With PBE+D3(BJ), we obtain for a sheet of Mo2V2Se3Te5 (remark: doubtful) a WF of 4.68 eV.
With DFT (PBE), we obtain for hafnium orthosilicate (HfSiO4) [F-43m, no. 216] ((001) in-plane biaxial strain of -1.6%) an E_strain of 2.944 meV per atom and an average in-plane stress (tensile positive) of -1.204 GPa.
With DFT-LDA, we obtain for indium orthoniobate (InNbO4) [P-4m2, no. 115] a direction-averaged hole mass m_h (harmonic mean) of 1.552 m₀.
With PBE+rVV10L, we obtain for Mn2AsCl [P-6m2] a direction-averaged hole mass m_h (harmonic mean) of 0.835 m₀ and a largest atomic spin magnetic moment of 3.911 Bohr magnetons.
Calculations on a sheet of H2ZnO2 (both in-plane lattice constants changed by +2%) with DFT (PBE) yield an ionisation energy of 3.95 eV.
With DFT (PBEsol), we obtain for Cs2Cu2Cl3Br3 [Cm, no. 8] (uniaxial [010] strain of +0.8%) a lattice parameter along the a axis of 12.56 Å, a length of lattice vector b of 7.272 Å, a unit-cell parameter c of 6.173 Å, a D_calc of 4.355 g cm⁻³, a mean NN distance of 2.600 Å and a minimum first-shell distance around Cl of 2.274 Å.
With DFT (PBEsol), we obtain for AlB3N2P2 [R3m] (at 3 GPa) a volume per atom of 9.8 Å^3/atom.
With vdW-DF-C09, we obtain for a sheet of InSe (+2.4% biaxial strain in its plane) (remark: doubtful) a direction-averaged hole mass m_h (harmonic mean) of 2.922 m₀.
With HSE06@PBE, we obtain for AgLiTa2O6 [R3] (on the lattice of NaLiTa2O6) a calculated energy gap of 4.26 eV.
With MACE-MPA-0 (machine-learned potential), we obtain for a sheet of tin(IV) selenide (SnSe2) (remark: without LO-TO splitting) a highest optical phonon frequency at Γ of 220 cm-1.
Calculations on PtPdSi2 [P2_1/m, no. 11] (+2.25% [010]/[001] shear strain) with MS2 yield an electronic density of states near the Fermi level (within about 0.2 eV) of 0.245 states/eV per atom.
With DFT (PBE), we obtain for Cu4MgGa [P-6m2, no. 187] (pressure: 10 GPa) a volume per atom of 12.5 Å^3/atom.
With PET-OMat-S (machine-learned potential), we obtain for Ta2NbC3 [I4/mmm, no. 139] (remark: without LO-TO splitting) a highest optical phonon frequency at Γ of 600 cm-1.
Calculations on GaAl2BN4 [Cm, no. 8] with HSE06@PBE yield a calculated minimum direct band gap of 4.388 eV.
Calculations on schreibersite (triiron phosphide) with DFT (PBE) yield a D_calc of 7.373 g cm⁻³, a mean NN distance of 2.264 Å, a lattice parameter along the a axis of 9.044 Å, a unit-cell parameter c of 4.373 Å and a first-shell ⟨d⟩ at the Fe site of 2.566 Å. When Fe3P (I-4) is measured, the density is 7.21 g/cm³ (X-ray) and a = 9.1, c = 4.45 Å (tetragonal).
Calculations on IrPt2PdSi4 [Pm, no. 6] (uniaxial [010] strain of -1%) with PET-OMAD-S (machine-learned potential) yield a volume per atom of 14.5 Å^3/atom.